Relaxed structures from a DFT study of the ligand transfer O* + WOF4 → O-WOF3* + F*, which hands F to a top Hf atom (originally bonded to 6 O) on bare monoclinic HfO2(-111)

They can include metastable forms and reference structures, such as a clean host or a free molecule. Learned potentials proposed many of the starting structures, and made any amorphous part.

A slab (F4Hf36O73W), relaxed in r2SCAN+rVV10 with the first 36 atoms held:
114
Lattice="11.8704 0 0 -4.9449 11.0328 0 0 0 25" pbc="T T F"
O 7.925 3.174 6
O 2.319 6.852 6
O -3.286 10.529 6
O 10.59 0.415 6.448
O 4.985 4.093 6.448
O -0.62 7.771 6.448
O 4.385 0.5 6.553
O -1.22 4.177 6.553
O 5.045 7.855 6.553
O 8.164 0.628 6.949
Hf 9.442 2.306 6.904
O 2.559 4.306 6.949
Hf 3.837 5.984 6.904
O -3.046 7.983 6.949
Hf -1.768 9.662 6.904
O 1.771 1.988 7.136
O 8.036 5.665 7.136
O 2.431 9.343 7.136
Hf 3.791 2.556 7.16
Hf -1.815 6.234 7.16
Hf 4.451 9.911 7.16
Hf 6.25 0.095 7.445
Hf 0.579 0.316 7.425
Hf 0.645 3.773 7.445
Hf 6.844 3.994 7.425
Hf 6.91 7.45 7.445
Hf 1.239 7.671 7.425
O 5.826 2.099 7.943
O 0.221 5.776 7.943
O 6.486 9.454 7.943
O -0.571 2.208 8.154
O 5.695 5.886 8.154
O 0.089 9.564 8.154
O 8.513 3.061 8.492
O 2.908 6.738 8.492
O -2.697 10.416 8.492
O 3.735 2.892 9.132
O -1.879 6.541 9.124
O 4.393 10.241 9.134
O 6.639 0.176 9.502
O 1.027 3.847 9.506
O 7.288 7.537 9.491
O 0.229 0.271 9.733
O 6.492 3.937 9.731
O 0.89 7.618 9.728
Hf 5.483 2.027 10.035
Hf -0.107 5.7 10.043
Hf 6.138 9.379 10.033
O 4.225 0.427 10.21
O 4.87 7.788 10.218
Hf -0.3 2.241 10.317
O -1.377 4.101 10.274
Hf 5.984 5.92 10.268
Hf 0.38 9.589 10.274
Hf 8.534 3.528 10.497
Hf 2.924 7.197 10.517
O -1.576 9.035 10.528
Hf -2.666 10.871 10.46
O 9.626 1.668 10.551
O 4.049 5.349 10.564
Hf 2.773 3.787 10.747
Hf -2.843 7.441 10.722
Hf 8.37 0.068 10.75
O 1.789 1.83 11.034
O 8.028 5.506 11.039
O 2.429 9.178 11.055
O 7.224 1.919 11.29
O 1.625 5.593 11.279
O -3.993 9.284 11.266
O 4.521 2.893 11.643
O -1.084 6.648 11.59
O 5.197 10.271 11.648
O 6.003 6.414 12.266
O 0.387 10.011 12.295
O -0.281 2.522 12.374
O 8.85 3.553 12.641
O -2.395 10.911 12.578
O 3.168 7.208 12.661
O 2.416 3.648 12.832
O -3.188 7.373 12.799
O 3.081 11.01 12.836
Hf 1.517 1.67 13.171
Hf 7.611 1.971 13.345
Hf 7.64 5.474 13.333
Hf -3.609 9.352 13.332
Hf 1.972 5.629 13.44
Hf 2.069 9.088 13.358
O -0.037 5.055 13.485
Hf 4.482 3.211 13.617
O 6.501 3.772 13.607
Hf -1.158 6.889 13.563
Hf 5.135 10.575 13.624
O 0.857 7.408 13.725
O 0.264 0.126 13.752
O 6.353 8.828 13.797
O 5.719 1.449 13.852
Hf -1.312 3.527 13.893
Hf 5.057 7.137 13.861
Hf -0.51 10.789 13.892
O 3.964 5.232 14.139
O 9.493 1.57 14.226
O -1.746 8.968 14.206
O 3.289 1.625 14.262
O -2.382 5.411 14.261
O 3.936 9.03 14.312
O 0.644 2.668 14.832
O 6.587 6.293 14.762
O 1.004 9.933 14.782
F 1.56 5.044 15.493
F -1.149 3.824 15.942
W 0.941 3.377 16.51
O 2.546 2.95 16.817
F 0.129 2.046 17.484
F 0.548 4.687 17.762

A slab (F4Hf36O73W), relaxed in r2SCAN+rVV10 with the first 36 atoms held:
114
Lattice="11.8704 0 0 -4.9449 11.0328 0 0 0 25" pbc="T T F"
O 7.925 3.174 6
O 2.319 6.852 6
O -3.286 10.529 6
O 10.59 0.415 6.448
O 4.985 4.093 6.448
O -0.62 7.771 6.448
O 4.385 0.5 6.553
O -1.22 4.177 6.553
O 5.045 7.855 6.553
O 8.164 0.628 6.949
Hf 9.442 2.306 6.904
O 2.559 4.306 6.949
Hf 3.837 5.984 6.904
O -3.046 7.983 6.949
Hf -1.768 9.662 6.904
O 1.771 1.988 7.136
O 8.036 5.665 7.136
O 2.431 9.343 7.136
Hf 3.791 2.556 7.16
Hf -1.815 6.234 7.16
Hf 4.451 9.911 7.16
Hf 6.25 0.095 7.445
Hf 0.579 0.316 7.425
Hf 0.645 3.773 7.445
Hf 6.844 3.994 7.425
Hf 6.91 7.45 7.445
Hf 1.239 7.671 7.425
O 5.826 2.099 7.943
O 0.221 5.776 7.943
O 6.486 9.454 7.943
O -0.571 2.208 8.154
O 5.695 5.886 8.154
O 0.089 9.564 8.154
O 8.513 3.061 8.492
O 2.908 6.738 8.492
O -2.697 10.416 8.492
O 3.734 2.894 9.132
O -1.879 6.546 9.123
O 4.393 10.242 9.134
O 6.64 0.175 9.503
O 1.027 3.843 9.504
O 7.288 7.538 9.491
O 0.23 0.271 9.732
O 6.492 3.937 9.73
O 0.89 7.62 9.728
Hf 5.482 2.028 10.033
Hf -0.103 5.7 10.043
Hf 6.137 9.377 10.034
O 4.224 0.428 10.207
O 4.869 7.788 10.218
Hf -0.3 2.24 10.308
O -1.377 4.101 10.268
Hf 5.985 5.921 10.268
Hf 0.38 9.59 10.275
O 9.627 1.667 10.549
Hf 8.534 3.529 10.493
Hf 2.922 7.194 10.521
O -1.575 9.037 10.533
Hf -2.666 10.873 10.461
O 4.052 5.349 10.568
Hf 2.77 3.791 10.75
Hf -2.842 7.441 10.721
Hf 8.371 0.068 10.751
O 1.784 1.831 11.04
O 8.03 5.507 11.037
O 2.429 9.178 11.06
O 7.224 1.919 11.29
O 1.626 5.593 11.271
O -3.991 9.284 11.268
O 4.519 2.892 11.641
O -1.086 6.646 11.587
O 5.197 10.268 11.65
O 6.012 6.425 12.264
O 0.391 10.023 12.295
O -0.286 2.53 12.367
O 8.859 3.55 12.631
O -2.391 10.919 12.582
O 3.173 7.21 12.668
O 2.415 3.651 12.835
O -3.183 7.371 12.802
O 3.088 11.016 12.84
Hf 1.516 1.675 13.176
Hf 7.611 1.973 13.344
Hf 7.644 5.478 13.333
Hf -3.605 9.353 13.331
Hf 2.071 9.089 13.357
O -0.04 5.053 13.469
Hf 1.978 5.63 13.469
Hf 4.486 3.215 13.612
O 6.508 3.774 13.595
Hf -1.156 6.884 13.56
Hf 5.139 10.576 13.626
O 0.262 0.127 13.732
O 0.851 7.414 13.71
O 6.357 8.832 13.804
O 5.72 1.454 13.858
Hf -1.309 3.516 13.867
Hf 5.062 7.14 13.859
Hf -0.508 10.791 13.895
O 3.993 5.228 14.126
O 9.492 1.588 14.239
O -1.743 8.97 14.203
O 3.284 1.637 14.275
O -2.379 5.395 14.268
O 3.94 9.033 14.312
O 0.598 2.651 14.834
O 6.595 6.294 14.761
O 1.006 9.933 14.782
O 1.585 5.018 15.5
F -1.02 3.939 15.974
W 0.961 3.593 16.383
F 2.669 3.035 16.789
F 0.401 2.103 17.408
F 0.478 4.623 17.843

A slab (F4Hf36O73W), relaxed in r2SCAN+rVV10 with the first 36 atoms held:
114
Lattice="11.8704 0 0 -4.9449 11.0328 0 0 0 25" pbc="T T F"
O 7.925 3.174 6
O 2.319 6.852 6
O -3.286 10.529 6
O 10.59 0.415 6.448
O 4.985 4.093 6.448
O -0.62 7.771 6.448
O 4.385 0.5 6.553
O -1.22 4.177 6.553
O 5.045 7.855 6.553
O 8.164 0.628 6.949
Hf 9.442 2.306 6.904
O 2.559 4.306 6.949
Hf 3.837 5.984 6.904
O -3.046 7.983 6.949
Hf -1.768 9.662 6.904
O 1.771 1.988 7.136
O 8.036 5.665 7.136
O 2.431 9.343 7.136
Hf 3.791 2.556 7.16
Hf -1.815 6.234 7.16
Hf 4.451 9.911 7.16
Hf 6.25 0.095 7.445
Hf 0.579 0.316 7.425
Hf 0.645 3.773 7.445
Hf 6.844 3.994 7.425
Hf 6.91 7.45 7.445
Hf 1.239 7.671 7.425
O 5.826 2.099 7.943
O 0.221 5.776 7.943
O 6.486 9.454 7.943
O -0.571 2.208 8.154
O 5.695 5.886 8.154
O 0.089 9.564 8.154
O 8.513 3.061 8.492
O 2.908 6.738 8.492
O -2.697 10.416 8.492
O 3.734 2.866 9.122
O -1.88 6.531 9.129
O 4.388 10.242 9.134
O 6.634 0.181 9.498
O 1.023 3.844 9.506
O 7.289 7.531 9.496
O 0.231 0.276 9.743
O 6.49 3.931 9.721
O 0.881 7.619 9.728
Hf 5.49 2.013 10.024
Hf -0.114 5.705 10.028
Hf 6.141 9.395 10.066
O 4.22 0.423 10.24
O 4.884 7.793 10.247
Hf -0.302 2.239 10.342
O -1.366 4.092 10.295
Hf 5.985 5.913 10.261
Hf 0.379 9.6 10.298
Hf 8.534 3.533 10.494
O 4.023 5.358 10.508
Hf 2.927 7.227 10.499
O -1.569 9.007 10.53
Hf -2.67 10.833 10.472
O 9.635 1.688 10.567
Hf 2.788 3.792 10.694
Hf -2.851 7.428 10.729
Hf 8.384 0.063 10.757
O 1.808 1.81 11.027
O 8.023 5.507 11.018
O 2.406 9.193 11.041
O 7.228 1.915 11.279
O 1.612 5.604 11.263
O -3.975 9.275 11.273
O 4.552 2.947 11.607
O -1.081 6.575 11.625
O 5.18 10.323 11.64
O 5.925 6.229 12.28
O 0.344 10.007 12.329
O -0.218 2.533 12.46
O 8.798 3.587 12.638
O 3.188 7.221 12.606
O -2.416 10.89 12.628
O 2.404 3.663 12.76
O -3.239 7.315 12.786
O 3.033 10.964 12.849
Hf 1.594 1.711 13.128
Hf 7.58 1.964 13.321
Hf 7.624 5.458 13.34
Hf 1.987 5.637 13.328
Hf 1.996 9.103 13.377
Hf -3.581 9.236 13.413
O 6.244 8.783 13.509
Hf 4.518 3.282 13.57
Hf -1.125 6.857 13.591
O 6.519 3.754 13.732
O 0.883 7.379 13.708
Hf 5.011 10.526 13.692
O 0.31 0.058 13.759
O 5.691 1.426 13.807
O 0.104 4.985 13.839
Hf 5.04 7.159 13.832
Hf -1.394 3.521 13.949
Hf -0.577 10.814 13.964
O 9.458 1.56 14.058
O -1.639 8.8 14.071
O 3.333 1.796 14.178
O 3.836 5.241 14.208
O -2.374 5.395 14.257
O 3.862 8.982 14.353
O 6.574 6.337 14.749
O 0.95 9.933 14.817
O 0.699 1.977 15.209
F -2.442 10.956 15.435
F -4.115 9.34 15.532
W 0.506 0.303 15.779
O 5.727 10.981 15.828
F -1.49 3.368 15.852
F 0.938 0.343 17.563

A slab (F4Hf36O73W), relaxed in r2SCAN+rVV10 with the first 36 atoms held:
114
Lattice="11.8704 0 0 -4.9449 11.0328 0 0 0 25" pbc="T T F"
O 7.925 3.174 6
O 2.319 6.852 6
O -3.286 10.529 6
O 10.59 0.415 6.448
O 4.985 4.093 6.448
O -0.62 7.771 6.448
O 4.385 0.5 6.553
O -1.22 4.177 6.553
O 5.045 7.855 6.553
O 8.164 0.628 6.949
Hf 9.442 2.306 6.904
O 2.559 4.306 6.949
Hf 3.837 5.984 6.904
O -3.046 7.983 6.949
Hf -1.768 9.662 6.904
O 1.771 1.988 7.136
O 8.036 5.665 7.136
O 2.431 9.343 7.136
Hf 3.791 2.556 7.16
Hf -1.815 6.234 7.16
Hf 4.451 9.911 7.16
Hf 6.25 0.095 7.445
Hf 0.579 0.316 7.425
Hf 0.645 3.773 7.445
Hf 6.844 3.994 7.425
Hf 6.91 7.45 7.445
Hf 1.239 7.671 7.425
O 5.826 2.099 7.943
O 0.221 5.776 7.943
O 6.486 9.454 7.943
O -0.571 2.208 8.154
O 5.695 5.886 8.154
O 0.089 9.564 8.154
O 8.513 3.061 8.492
O 2.908 6.738 8.492
O -2.697 10.416 8.492
O 3.734 2.872 9.126
O -1.878 6.538 9.13
O 4.389 10.246 9.129
O 6.634 0.181 9.497
O 1.024 3.847 9.507
O 7.291 7.53 9.494
O 0.229 0.277 9.738
O 6.491 3.934 9.722
O 0.883 7.617 9.729
Hf 5.488 2.014 10.026
Hf -0.117 5.707 10.032
Hf 6.144 9.391 10.055
O 4.219 0.423 10.233
O 4.881 7.791 10.233
Hf -0.299 2.244 10.339
O -1.37 4.096 10.285
Hf 5.984 5.915 10.262
Hf 0.382 9.598 10.287
Hf 8.532 3.537 10.494
O 4.026 5.353 10.521
Hf 2.93 7.22 10.498
O -1.564 9.011 10.537
Hf -2.671 10.836 10.472
O 9.636 1.691 10.573
Hf 8.383 0.069 10.749
Hf 2.784 3.783 10.709
Hf -2.85 7.434 10.735
O 1.798 1.808 11.025
O 8.023 5.513 11.024
O 2.415 9.19 11.036
O 7.227 1.92 11.277
O 1.613 5.598 11.27
O -3.979 9.276 11.263
O 4.545 2.931 11.617
O -1.081 6.58 11.632
O 5.182 10.314 11.626
O 5.937 6.265 12.277
O 0.371 10.027 12.312
O -0.219 2.574 12.453
O 8.8 3.594 12.638
O 3.194 7.223 12.61
O -2.417 10.883 12.631
O 2.407 3.654 12.783
O -3.222 7.34 12.797
O 3.048 10.979 12.833
Hf 1.565 1.688 13.138
Hf 7.592 1.968 13.322
Hf 7.625 5.469 13.336
Hf 1.985 5.637 13.332
Hf 2.041 9.101 13.358
Hf -3.611 9.274 13.41
O 6.26 8.781 13.53
Hf 4.506 3.254 13.584
Hf -1.13 6.891 13.599
O 0.279 0.094 13.734
O 6.507 3.765 13.694
O 0.883 7.399 13.679
Hf 5.058 10.546 13.657
O 5.711 1.436 13.837
O 0.1 5.018 13.846
Hf 5.041 7.156 13.84
Hf -1.389 3.546 13.935
Hf -0.531 10.795 13.933
O 9.47 1.564 14.075
O -1.651 8.857 14.113
O 3.332 1.723 14.17
O 3.843 5.239 14.206
O -2.373 5.413 14.255
O 3.891 9 14.339
O 6.575 6.332 14.753
O 0.99 9.926 14.799
O 0.831 2.001 15.234
F -4.034 9.436 15.561
F -1.421 3.361 15.834
F 5.748 10.88 15.789
F 2.579 0.055 15.851
W 0.696 0.38 15.96
O 0.555 0.644 17.619

A slab (F4Hf36O73W), relaxed in r2SCAN+rVV10 with the first 36 atoms held:
114
Lattice="11.8704 0 0 -4.9449 11.0328 0 0 0 25" pbc="T T F"
O 7.925 3.174 6
O 2.319 6.852 6
O -3.286 10.529 6
O 10.59 0.415 6.448
O 4.985 4.093 6.448
O -0.62 7.771 6.448
O 4.385 0.5 6.553
O -1.22 4.177 6.553
O 5.045 7.855 6.553
O 8.164 0.628 6.949
Hf 9.442 2.306 6.904
O 2.559 4.306 6.949
Hf 3.837 5.984 6.904
O -3.046 7.983 6.949
Hf -1.768 9.662 6.904
O 1.771 1.988 7.136
O 8.036 5.665 7.136
O 2.431 9.343 7.136
Hf 3.791 2.556 7.16
Hf -1.815 6.234 7.16
Hf 4.451 9.911 7.16
Hf 6.25 0.095 7.445
Hf 0.579 0.316 7.425
Hf 0.645 3.773 7.445
Hf 6.844 3.994 7.425
Hf 6.91 7.45 7.445
Hf 1.239 7.671 7.425
O 5.826 2.099 7.943
O 0.221 5.776 7.943
O 6.486 9.454 7.943
O -0.571 2.208 8.154
O 5.695 5.886 8.154
O 0.089 9.564 8.154
O 8.513 3.061 8.492
O 2.908 6.738 8.492
O -2.697 10.416 8.492
O 3.731 2.904 9.136
O -1.86 6.582 9.114
O 4.4 10.276 9.13
O 6.649 0.193 9.501
O 1.035 3.846 9.503
O 7.295 7.539 9.489
O 0.237 0.289 9.728
O 6.488 3.936 9.735
O 0.885 7.627 9.738
Hf 5.482 2.03 10.031
Hf -0.094 5.702 10.038
Hf 6.135 9.383 10.027
O 4.214 0.43 10.153
O -1.392 4.103 10.187
O 4.87 7.79 10.163
Hf -0.299 2.257 10.293
Hf 5.975 5.933 10.277
Hf 0.391 9.606 10.288
Hf 8.532 3.541 10.488
Hf 2.922 7.215 10.51
Hf -2.658 10.89 10.464
O 9.647 1.681 10.605
O 4.051 5.348 10.571
O -1.544 9.03 10.618
Hf -2.84 7.432 10.703
Hf 8.378 0.074 10.763
Hf 2.766 3.802 10.764
O 8.017 5.514 11.029
O 1.771 1.84 11.067
O 2.439 9.206 11.053
O -3.974 9.303 11.235
O 7.223 1.926 11.311
O 1.625 5.594 11.272
O 4.494 2.862 11.647
O -1.163 6.483 11.603
O 5.177 10.226 11.633
O -0.211 2.777 12.341
O 6.013 6.47 12.274
O 0.475 10.222 12.264
O 8.886 3.567 12.622
O 3.276 7.238 12.582
O -2.344 10.972 12.588
O -3.179 7.412 12.779
O 8.092 0.03 12.885
O 2.403 3.696 12.878
Hf 1.519 1.73 13.19
O 0.785 7.54 13.177
Hf 7.631 5.527 13.321
Hf -3.598 9.378 13.279
Hf 7.618 2.01 13.357
Hf 2.093 9.101 13.354
O 0.25 0.158 13.475
O 6.523 3.797 13.539
Hf 2.051 5.757 13.45
Hf -1.139 6.999 13.534
Hf 4.494 3.231 13.606
Hf 5.165 10.535 13.629
Hf -1.275 3.686 13.798
O 6.397 8.839 13.813
O 5.751 1.491 13.945
O 0.112 5.195 13.918
Hf 5.024 7.139 13.906
Hf -0.481 10.838 13.872
O 4.064 5.186 14.068
O -2.352 5.463 14.205
O -1.721 8.994 14.167
O 3.258 1.676 14.314
O 9.544 1.675 14.328
O 3.974 9.033 14.283
O 6.604 6.304 14.771
O 0.974 9.877 14.767
O 0.169 2.346 14.938
F 2.445 6.891 15.065
F 5.88 10.93 15.803
F -1.626 3.634 16.022
W 10.818 1.771 16.212
F 9.131 1.606 16.995
O -0.094 1.731 17.599

A slab (F4Hf36O73W), relaxed in r2SCAN+rVV10 with the first 36 atoms held:
114
Lattice="11.8704 0 0 -4.9449 11.0328 0 0 0 25" pbc="T T F"
O 7.925 3.174 6
O 2.319 6.852 6
O -3.286 10.529 6
O 10.59 0.415 6.448
O 4.985 4.093 6.448
O -0.62 7.771 6.448
O 4.385 0.5 6.553
O -1.22 4.177 6.553
O 5.045 7.855 6.553
O 8.164 0.628 6.949
Hf 9.442 2.306 6.904
O 2.559 4.306 6.949
Hf 3.837 5.984 6.904
O -3.046 7.983 6.949
Hf -1.768 9.662 6.904
O 1.771 1.988 7.136
O 8.036 5.665 7.136
O 2.431 9.343 7.136
Hf 3.791 2.556 7.16
Hf -1.815 6.234 7.16
Hf 4.451 9.911 7.16
Hf 6.25 0.095 7.445
Hf 0.579 0.316 7.425
Hf 0.645 3.773 7.445
Hf 6.844 3.994 7.425
Hf 6.91 7.45 7.445
Hf 1.239 7.671 7.425
O 5.826 2.099 7.943
O 0.221 5.776 7.943
O 6.486 9.454 7.943
O -0.571 2.208 8.154
O 5.695 5.886 8.154
O 0.089 9.564 8.154
O 8.513 3.061 8.492
O 2.908 6.738 8.492
O -2.697 10.416 8.492
O 3.735 2.892 9.132
O -1.879 6.541 9.124
O 4.393 10.241 9.134
O 6.639 0.176 9.502
O 1.027 3.847 9.506
O 7.288 7.537 9.491
O 0.229 0.272 9.733
O 6.492 3.937 9.731
O 0.89 7.618 9.728
Hf 5.483 2.027 10.035
Hf -0.107 5.7 10.043
Hf 6.138 9.379 10.033
O 4.225 0.427 10.21
O 4.87 7.788 10.218
Hf -0.3 2.241 10.317
O -1.377 4.101 10.274
Hf 5.984 5.92 10.268
Hf 0.38 9.589 10.274
Hf 8.534 3.528 10.497
Hf 2.924 7.197 10.517
O -1.576 9.035 10.528
Hf -2.666 10.871 10.46
O 9.626 1.668 10.551
O 4.049 5.349 10.564
Hf 2.773 3.787 10.747
Hf -2.843 7.441 10.722
Hf 8.37 0.068 10.75
O 1.789 1.83 11.034
O 8.028 5.506 11.039
O 2.429 9.178 11.055
O 7.224 1.919 11.29
O 1.625 5.593 11.279
O -3.993 9.284 11.266
O 4.521 2.893 11.643
O -1.084 6.648 11.59
O 5.197 10.271 11.648
O 6.003 6.414 12.266
O 0.387 10.011 12.295
O -0.281 2.522 12.374
O 8.85 3.553 12.641
O -2.395 10.911 12.578
O 3.168 7.208 12.661
O 2.416 3.648 12.832
O -3.188 7.373 12.799
O 3.081 11.01 12.836
Hf 1.517 1.67 13.171
Hf 7.611 1.971 13.345
Hf 7.64 5.474 13.333
Hf -3.609 9.352 13.332
Hf 1.973 5.629 13.44
Hf 2.069 9.088 13.358
O -0.037 5.055 13.485
Hf 4.482 3.211 13.617
O 6.501 3.772 13.607
Hf -1.158 6.889 13.563
Hf 5.135 10.575 13.624
O 0.857 7.408 13.725
O 0.264 0.126 13.752
O 6.353 8.828 13.797
O 5.719 1.449 13.852
Hf -1.312 3.527 13.893
Hf 5.057 7.137 13.861
Hf -0.51 10.789 13.892
O 3.965 5.232 14.139
O 9.493 1.57 14.226
O -1.746 8.968 14.206
O 3.289 1.625 14.262
O -2.382 5.411 14.261
O 3.936 9.03 14.312
O 0.644 2.668 14.832
O 6.587 6.293 14.762
O 1.004 9.933 14.782
F 1.56 5.044 15.493
F -1.149 3.824 15.942
W 0.941 3.377 16.51
O 2.545 2.95 16.817
F 0.129 2.046 17.484
F 0.548 4.687 17.762

A slab (F4Hf36O73W), relaxed in r2SCAN+rVV10 with the first 36 atoms held:
114
Lattice="11.8704 0 0 -4.9449 11.0328 0 0 0 25" pbc="T T F"
O 7.925 3.174 6
O 2.319 6.852 6
O -3.286 10.529 6
O 10.59 0.415 6.448
O 4.985 4.093 6.448
O -0.62 7.771 6.448
O 4.385 0.5 6.553
O -1.22 4.177 6.553
O 5.045 7.855 6.553
O 8.164 0.628 6.949
Hf 9.442 2.306 6.904
O 2.559 4.306 6.949
Hf 3.837 5.984 6.904
O -3.046 7.983 6.949
Hf -1.768 9.662 6.904
O 1.771 1.988 7.136
O 8.036 5.665 7.136
O 2.431 9.343 7.136
Hf 3.791 2.556 7.16
Hf -1.815 6.234 7.16
Hf 4.451 9.911 7.16
Hf 6.25 0.095 7.445
Hf 0.579 0.316 7.425
Hf 0.645 3.773 7.445
Hf 6.844 3.994 7.425
Hf 6.91 7.45 7.445
Hf 1.239 7.671 7.425
O 5.826 2.099 7.943
O 0.221 5.776 7.943
O 6.486 9.454 7.943
O -0.571 2.208 8.154
O 5.695 5.886 8.154
O 0.089 9.564 8.154
O 8.513 3.061 8.492
O 2.908 6.738 8.492
O -2.697 10.416 8.492
O 3.735 2.895 9.132
O -1.879 6.546 9.123
O 4.393 10.241 9.135
O 6.64 0.175 9.503
O 1.027 3.842 9.504
O 7.288 7.538 9.491
O 0.23 0.271 9.731
O 6.492 3.937 9.73
O 0.89 7.621 9.729
Hf 5.482 2.028 10.034
Hf -0.103 5.7 10.043
Hf 6.137 9.377 10.034
O 4.223 0.428 10.205
O 4.868 7.788 10.219
Hf -0.299 2.24 10.307
O -1.376 4.101 10.268
Hf 5.985 5.921 10.268
Hf 0.38 9.59 10.275
O 9.627 1.667 10.548
Hf 8.534 3.529 10.492
Hf 2.921 7.193 10.523
O -1.575 9.038 10.534
Hf -2.666 10.873 10.461
O 4.053 5.349 10.568
Hf 2.771 3.791 10.749
Hf -2.842 7.441 10.721
Hf 8.371 0.069 10.751
O 1.784 1.831 11.039
O 8.031 5.507 11.038
O 2.43 9.177 11.061
O 7.225 1.92 11.29
O 1.624 5.592 11.271
O -3.991 9.285 11.268
O 4.519 2.891 11.642
O -1.088 6.647 11.586
O 5.199 10.27 11.65
O 6.014 6.426 12.264
O 0.392 10.026 12.294
O -0.286 2.527 12.366
O 8.862 3.55 12.63
O -2.392 10.921 12.582
O 3.169 7.207 12.67
O 2.416 3.651 12.834
O -3.182 7.372 12.803
O 3.089 11.016 12.839
Hf 1.518 1.677 13.178
Hf 7.612 1.973 13.345
Hf 7.645 5.479 13.334
Hf -3.606 9.355 13.331
Hf 2.071 9.087 13.355
O -0.046 5.056 13.468
Hf 1.975 5.624 13.474
Hf 4.486 3.217 13.614
O 6.51 3.775 13.594
Hf -1.156 6.885 13.56
Hf 5.14 10.575 13.625
O 0.264 0.128 13.742
O 0.849 7.416 13.703
O 6.358 8.832 13.803
O 5.722 1.455 13.863
Hf -1.307 3.522 13.859
Hf 5.06 7.137 13.858
Hf -0.506 10.791 13.894
O 3.999 5.227 14.119
O 9.495 1.587 14.24
O -1.744 8.973 14.205
O 3.284 1.635 14.28
O -2.378 5.396 14.273
O 3.94 9.032 14.311
O 0.61 2.67 14.827
O 6.595 6.295 14.762
O 1.006 9.932 14.782
F 1.603 5.102 15.448
F -1.088 3.868 15.997
W 0.796 3.321 16.546
F 2.619 3.136 16.747
O 0.336 1.99 17.471
F 0.504 4.695 17.751

A slab (F4Hf36O73W), relaxed in r2SCAN+rVV10 with the first 36 atoms held:
114
Lattice="11.8704 0 0 -4.9449 11.0328 0 0 0 25" pbc="T T F"
O 7.925 3.174 6
O 2.319 6.852 6
O -3.286 10.529 6
O 10.59 0.415 6.448
O 4.985 4.093 6.448
O -0.62 7.771 6.448
O 4.385 0.5 6.553
O -1.22 4.177 6.553
O 5.045 7.855 6.553
O 8.164 0.628 6.949
Hf 9.442 2.306 6.904
O 2.559 4.306 6.949
Hf 3.837 5.984 6.904
O -3.046 7.983 6.949
Hf -1.768 9.662 6.904
O 1.771 1.988 7.136
O 8.036 5.665 7.136
O 2.431 9.343 7.136
Hf 3.791 2.556 7.16
Hf -1.815 6.234 7.16
Hf 4.451 9.911 7.16
Hf 6.25 0.095 7.445
Hf 0.579 0.316 7.425
Hf 0.645 3.773 7.445
Hf 6.844 3.994 7.425
Hf 6.91 7.45 7.445
Hf 1.239 7.671 7.425
O 5.826 2.099 7.943
O 0.221 5.776 7.943
O 6.486 9.454 7.943
O -0.571 2.208 8.154
O 5.695 5.886 8.154
O 0.089 9.564 8.154
O 8.513 3.061 8.492
O 2.908 6.738 8.492
O -2.697 10.416 8.492
O 3.739 2.897 9.128
O -1.867 6.561 9.129
O 4.398 10.259 9.132
O 6.643 0.182 9.501
O 1.031 3.859 9.504
O 7.296 7.539 9.494
O 0.227 0.272 9.742
O 6.487 3.94 9.731
O 0.886 7.616 9.732
Hf 5.486 2.02 10.028
Hf -0.113 5.704 10.034
Hf 6.134 9.394 10.05
O 4.219 0.426 10.184
O -1.39 4.109 10.212
O 4.869 7.787 10.18
Hf -0.302 2.253 10.317
Hf 5.983 5.929 10.267
Hf 0.385 9.598 10.276
Hf 8.534 3.544 10.49
Hf 2.935 7.22 10.503
Hf -2.663 10.866 10.468
O 9.638 1.683 10.592
O 4.044 5.351 10.579
O -1.56 9.019 10.558
Hf 2.779 3.777 10.728
Hf -2.839 7.431 10.731
Hf 8.39 0.064 10.766
O 1.786 1.828 11.022
O 8.018 5.522 11.024
O 2.423 9.187 11.037
O 7.225 1.927 11.272
O 1.617 5.596 11.282
O -3.976 9.27 11.26
O 4.507 2.874 11.641
O -1.083 6.561 11.648
O 5.162 10.226 11.664
O -0.228 2.716 12.343
O 6.006 6.447 12.269
O 0.4 10.068 12.285
O 8.824 3.623 12.628
O 3.214 7.241 12.623
O -2.344 10.929 12.587
O 2.42 3.666 12.819
O -3.185 7.369 12.807
O 3.052 11.015 12.845
Hf 1.512 1.692 13.153
Hf 7.58 2.006 13.299
Hf 7.645 5.49 13.326
Hf 1.993 5.666 13.339
Hf 2.086 9.127 13.347
Hf -3.61 9.352 13.314
O 0.241 0.124 13.421
Hf 4.458 3.23 13.613
O 6.464 3.802 13.567
Hf -1.138 6.92 13.613
O 0.875 7.443 13.63
Hf 5.13 10.615 13.703
O 5.691 1.479 13.87
Hf -1.33 3.539 13.911
O 0.1 5.088 13.901
Hf 5.071 7.179 13.874
O 6.384 8.842 13.875
Hf -0.509 10.813 13.889
O 9.466 1.622 14.032
O 3.86 5.267 14.209
O -1.729 8.951 14.194
O 3.254 1.675 14.291
O -2.355 5.412 14.274
O 3.934 9.026 14.323
O 0.394 2.367 14.845
O 6.571 6.272 14.764
O 0.997 9.932 14.776
F 10.78 0.232 15.72
F 10.286 3.242 15.94
W -0.022 1.738 16.541
O 1.271 0.69 16.828
F 0.646 3.207 17.432
F 10.625 1.457 17.907
